{"compound": "amorphous SiO2 with 4.1 OH per 100 Å² of surface", "system": "trimethylaluminium adsorbed on a full inhibitor layer of (dimethylamino)trimethylsilane (bound by SiMe3(NMe2) + H* → SiC3H9* + C2H7N; 2.8 per nm²), less one molecule per cell,, in-plane cell area 1.45 nm²", "method": "HSE06-D3(BJ)//r2SCAN+rVV10", "remark": "not checked against measurements; one patch of a glass that a learned potential made; the slab has a lower form", "adsorption energy of the intact molecule, negative when bound [eV]": -0.95}
{"compound": "ZrNiAl-type AlPdY", "system": "r2SCAN-relaxed structure", "method": "LAK + Boltzmann transport with a constant mean free path", "remark": "the same calculation in r2SCAN missed its lab check; may not be converged; so anisotropic that a polycrystal's value can lie far from the mean", "ordinary RH (B ∥ a, B → 0, 295 K) [×10⁻¹⁰ m³/C]": 0.416, "low-field ordinary Hall coeff. (295 K, B ∥ c, n-type negative) [×10⁻¹⁰ m³/C]": 0.113, "directionally averaged low-field Hall coefficient R0 at T = 295 K [×10⁻¹⁰ m³/C]": 0.315}